Task: estimate the transition-state theory on optB88-vdW//r2SCAN+rVV10 result for MoCl5 adsorbed on a full inhibitor layer of 1-octanethiol (bound by OctSH → C8H17S* + ½ H2; 6.1 per nm²), less one molecule per cell, on bare W(110) (1.48 nm² cell, gas at 10 Pa) (remark: not checked against measurements; it binds more strongly between the inhibitors; the adsorbed precursor is ionized, so this holds only at about one per cell; with estimated vibrations).
Answer: base-10 logarithm of the equilibrium fractional coverage of the intact adsorbate at 400 °C, without reactions -4.9

Task: estimate the HSE06-D3(BJ)//r2SCAN+rVV10 result for the reaction O-H* + CoCp(CO)2 → O-Co(CO)2* + CpH (CoCp(CO)2 = dicarbonyl(cyclopentadienyl)cobalt) on amorphous HfO₂ with 6.7×10¹⁴ OH/cm² (1.19 nm² cell) (remark: not checked against measurements; one patch of a glass that a learned potential made; other bonds change too).
Answer: reaction energy to the adsorbed products, relative to the separated reactants 0.51 eV, overall energy change of reaction from isolated reactants to isolated products 0.54 eV and by-product desorption energy 0.03 eV

Q: What does transition-state theory on r2SCAN+rVV10 give for MoCl5 adsorbed on a full inhibitor layer of (dimethylamino)trimethylsilane (bound by SiMe3(NMe2) → SiC5H14N* + ½ H2; 1.9 per nm²) on clean Ir(111) (1.59 nm² cell) (remark: not checked against measurements; it binds more strongly between the inhibitors; the adsorbed precursor is ionized, so this holds only at about one per cell; with estimated vibrations)?
A: The Arrhenius desorption activation energy of the intact molecule at 400 °C is 1.69 eV, the log10(ν_des / s⁻¹) for desorption of the intact molecule at 400 °C is 16.8, the base-10 logarithm of the rate constant for desorption of the intact molecule in s⁻¹ at 250 °C is 0.5, the base-10 logarithm of the rate constant for desorption of the intact molecule in s⁻¹ at 400 °C is 4.2 and the base-10 logarithm of the rate constant for desorption of the intact molecule in s⁻¹ at 550 °C is 6.5.

Task: estimate the transition-state theory on HSE06-D3(BJ)//r2SCAN+rVV10 result for the reaction [C6H5O]* + Hf(NMe2)4 → NMe2* + [C6H5O]Hf(NMe2)3 (Hf(NMe2)4 = tetrakis(dimethylamido)hafnium) at a full inhibitor layer of phenol (bound by phenol → C6H5O* + H*; 1.7 per nm²) on amorphous Si₃N₄ surface with 4.3 NH₂ nm⁻² and 4.3 NH nm⁻² (1.16 nm² cell, gas at 10 Pa) (remark: not checked against measurements; from a constrained structure, not a true saddle; its edge-sharing tetrahedra may be unusually reactive; one patch of a glass that a learned potential made; the slab has a lower form; with estimated vibrations).
Answer: log10(k/s⁻¹) from the adsorbed state at 250 °C -8.8

Task: estimate the r2SCAN+rVV10 result for the reaction CCTBA → C12H9Co2O6* + H* (by C-H scission; CCTBA = dicobalt hexacarbonyl tert-butylacetylene) at a full inhibitor layer of aniline (bound by aniline → C6H6N* + ½ H2; 1.9 per nm²), less one molecule per cell, on bare Ru(0001) (1.57 nm² cell).
Answer: QTAIM charge of the reacting C atom at the transition state -0.47 e and QTAIM charge of the reacting H atom at the transition state -0.05 e

Q: What does r2SCAN+rVV10 give for the reaction RuO4 → RuO4* (with its Ru=O added across a bond of the surface's Si, which opens) on OCH₃-terminated α-cristobalite SiO₂(101) (4.9 OCH₃/nm²) (1.63 nm² cell)?
A: The QTAIM charge of the reacting Si atom at the transition state is 3.34 e and the QTAIM charge of the reacting Ru atom at the transition state is 2.44 e.

Task: estimate the r2SCAN+rVV10 result for a full inhibitor layer of butanethiol (bound by BuSH → C4H9S* + ½ H2) on clean Cu(100) (1.01 nm² cell, 5.9 molecules per nm²).
Answer: largest gap diameter with the least tightly bound molecule missing 1.7 Å, van der Waals footprint of the molecules as a fraction of the surface area 1, maximum pinhole diameter 0.0 Å and mean height of the topmost atoms of the molecules above the surface 7.5 Å

Task: estimate the r2SCAN+rVV10 result for bis(ethylcyclopentadienyl)ruthenium adsorbed on a full inhibitor layer of 3-hexyne (bound by hexyne + H* → C6H11*; 3.1 per nm²) on TiN(111) with a full monolayer of O at the next-layer N lattice sites and 1/3 ML H bonded to O (1.62 nm² cell) (remark: not checked against measurements).
Answer: non-dissociative adsorption energy (negative if bound) -0.64 eV

Q: What does transition-state theory on HSE06-D3(BJ)//r2SCAN+rVV10 give for H2 adsorbed on a full inhibitor layer of ethanol (bound by EtOH + OH* → C2H5O* + H2O; 4.5 per nm²) on hydroxylated monoclinic ZrO₂(1̄11) with 4.5 bridging OH nm⁻² (1.33 nm² cell, gas at 10 Pa) (remark: r2SCAN+rVV10 missed its lab check on layers' densities and losses)?
A: The base-10 logarithm of the equilibrium fractional coverage of the intact adsorbate at 250 °C, without reactions is -7.9.

Q: What does r2SCAN+rVV10 give for the reaction N-H* + MoF6 → N-MoF5* + HF on θ-TaN(0001) with a complete NH layer occupying the sites of the next N layer (0.89 nm² cell) (remark: its electronic state is in doubt)?
A: The QTAIM charge of the reacting H atom at the transition state is 0.58 e, the QTAIM charge of the reacting Mo atom at the transition state is 2.92 e and the QTAIM charge of the reacting F atom at the transition state is -0.69 e.

Q: What does r2SCAN+rVV10 give for tetrakis(dimethylamido)hafnium adsorbed on a full inhibitor layer of aniline (bound by aniline + OH* → C6H6N* + H2O; 3.8 per nm²) on model Ru native oxide: disordered RuO₂ overlayer on Ru(0001), 3.8 OH per nm² (1.57 nm² cell) (remark: one patch of a glass that a learned potential made)?
A: The shortest hafnium–hydrogen distance, from the molecule to an inhibitor is 3.06 Å, the h(Hf) of the precursor above the uppermost heavy atom of the unperturbed layer is 2.2 Å and the net Bader charge on the adsorbed molecule is 0.02 e.

Q: What does transition-state theory on optB88-vdW//r2SCAN+rVV10 give for the reaction [C2H5O]* + MoO2Cl2 → Cl* + [C2H5O]MoO2Cl at a full inhibitor layer of ethanol (bound by EtOH → C2H5O* + H*; 5.1 per nm²) on bare C54-TiSi2(001) (1.57 nm² cell, gas at 10 Pa) (remark: not checked against measurements; from a constrained structure, not a true saddle; other bonds change too; the slab has a lower form; the top may be a constrained point on the way into the layer; with estimated vibrations)?
A: The log10 of the site-normalised net rate (s⁻¹) at 250 °C, parallel reactions not considered is -2.0, the log10 of the site-normalised net rate (s⁻¹) at 400 °C, parallel reactions not considered is -2.1 and the log10 of the site-normalised net rate (s⁻¹) at 550 °C, parallel reactions not considered is -2.1.

Task: estimate the transition-state theory on ωB97M-V//r2SCAN+rVV10 result for the reaction Ru(tmm)(CO)3 → Ru(tmm)(CO)2* + CO (Ru(tmm)(CO)3 = tricarbonyl(trimethylenemethane)ruthenium) at a full inhibitor layer of butylphosphonic acid (bound by BuPO3H2 + OH* → PC4H10O3* + H2O; 4.7 per nm²) on amorphous Ta₂O₅ with 4.7×10¹⁴ OH/cm² (1.27 nm² cell, gas at 10 Pa) (remark: not checked against measurements; a structure isn't fully relaxed; from a constrained structure, not a true saddle; one patch of a glass that a learned potential made; other bonds change too; the inhibitors move aside, over an unknown barrier; the slab has a lower form; with estimated vibrations).
Answer: log10(k/s⁻¹) from the adsorbed state at 250 °C -83.4

Q: What does transition-state theory on rev-vdW-DF2//r2SCAN+rVV10 give for the reaction [C4H9S]* + InCp → C5H5* + [C4H9S]In (InCp = (cyclopentadienyl)indium) at a full inhibitor layer of butanethiol (bound by BuSH → C4H9S* + ½ H2; 5.9 per nm²) on clean Mo(110) (1.54 nm² cell, gas at 10 Pa) (remark: not checked against measurements; a higher saddle may lie on the way; an unconfirmed saddle; with estimated vibrations)?
A: The Arrhenius activation energy at 250 °C, relative to the adsorbed state is 2.29 eV, the log10(k/s⁻¹) from the adsorbed state at 250 °C is -10.3 and the log10 of the reactive sticking coefficient at 250 °C is -25.1.

Q: What does r2SCAN+rVV10 give for the reaction C4H12NSi* + H2 → C4H13NSi + H* at a full inhibitor layer of bis(dimethylamino)dimethylsilane (bound by SiMe2(NMe2)2 + H* → SiC4H12N* + C2H7N; 2.0 per nm²) on amorphous MoO₃, OH coverage 4.1 nm⁻² (native MoOx model) (1.46 nm² cell) (remark: this method missed its lab check on layers' densities and losses; one patch of a glass that a learned potential made)?
A: The overall energy change of reaction from isolated reactants to isolated products is 1.83 eV.

Q: What does transition-state theory on HSE06-D3(BJ)//r2SCAN+rVV10 give for the reaction Cl* + SiH3Cl → H* + SiH2Cl2 on Si0.5Ge0.5(100)-(2×1), with one Cl on each dimer atom (1.22 nm² cell, gas at 10 Pa) (remark: r2SCAN+rVV10 missed its lab check on sticking probabilities; one random arrangement of the alloy)?
A: The log10 of the site-normalised net rate (s⁻¹) at 150 °C, parallel reactions not considered is -13.9, the log10 of the site-normalised net rate (s⁻¹) at 250 °C, parallel reactions not considered is -11.2, the log10 of the site-normalised net rate (s⁻¹) at 350 °C, parallel reactions not considered is -9.3 and the log10 of the site-normalised net rate (s⁻¹) at 450 °C, parallel reactions not considered is -7.9.

Q: What does r2SCAN+rVV10 give for the reaction O-H* + ZnEt2 → O-ZnEt* + C2H6 (ZnEt2 = diethylzinc) at a full inhibitor layer of (dimethylamino)trimethylsilane (bound by SiMe3(NMe2) + H* → SiC3H9* + C2H7N; 2.7 per nm²), less one molecule per cell, on amorphous Al₂O₃ with 7.2×10¹⁴ OH/cm² (1.11 nm² cell) (remark: one patch of a glass that a learned potential made; the slab has a lower form)?
A: The H–C distance of the forming or breaking bond in the activated complex is 1.48 Å, the Zn–O distance of the forming or breaking bond in the activated complex is 2.77 Å, the O–H distance of the forming or breaking bond in the activated complex is 1.24 Å and the Zn–C distance of the forming or breaking bond in the activated complex is 2.08 Å.

Q: What does HSE06-D3(BJ)//r2SCAN+rVV10 give for the reaction MoH(C5H5)2* + H2 → MoH2(C5H5)* + CpH on amorphous TiO₂ with 4.1 OH per nm² after the reaction O-H* + MoCp2H2 → O-MoH(C₅H₅)₂* + H₂ (1.46 nm² cell) (remark: not checked against measurements; a lower path may exist; one patch of a glass that a learned potential made; the reference surface relaxed to a lower form; the surface rearranged as it relaxed)?
A: The energy of the transition state with respect to the separated reactants is 1.55 eV.

Q: What does transition-state theory on r2SCAN+rVV10 give for the reaction C4H9O3P* + H* → C4H10 + O3P* at a full inhibitor layer of butylphosphonic acid (bound by BuPO3H2 → PC4H10O3* + H*; 2.8 per nm²) on (0001) surface of wurtzite CoO bearing 5.7 bridging OH groups per square nanometre, representing cobalt native oxide (1.40 nm² cell) (remark: this method missed its lab check on layers' densities and losses; other bonds change too)?
A: The E_a(forward, 250 °C) in the Arrhenius rate law is 2.76 eV, the forward log10 A (A in s⁻¹, 250 °C) is 13.9 and the lg(k_forward/s⁻¹) at 250 °C is -12.7.

Task: estimate the rev-vdW-DF2//r2SCAN+rVV10 result for the reaction Hf(NMe2)4 → C8H23HfN4* + H* (by C-H scission; Hf(NMe2)4 = tetrakis(dimethylamido)hafnium) at a full inhibitor layer of aniline (bound by aniline → C6H6N* + H*; 2.7 per nm²) on clean NiSi(010) (Pnma setting, b the shortest axis) (1.13 nm² cell) (remark: not checked against measurements; the slab has a lower form).
Answer: energy of the transition state with respect to the separated reactants 0.60 eV, activation barrier relative to the adsorbed state 1.53 eV, E_TS(inhibited) − E_TS(uninhibited), each at its best site 2.32 eV and reaction energy to the adsorbed products, relative to the separated reactants -0.60 eV

Task: estimate the ωB97M-V//r2SCAN+rVV10 result for MoO2Cl2 adsorbed on silicon (100)-(2×1) surface in which every dimer carries one NH₂ group and one hydrogen atom (NH₂ always on the same side of the row) (1.18 nm² cell) (remark: not checked against measurements).
Answer: non-dissociative adsorption energy (negative if bound) -1.29 eV